{"formula": "rhombohedral Sb2Te3", "sg": "R-3m", "case": "gap: own, wavelength: 365, period: 100, width: 30, height: 150", "xc": "r²SCAN+D4, with independent particles", "365 nm refractive index (RI) of the film": 1.12, "film extinction coefficient at 365 nm": 3.88}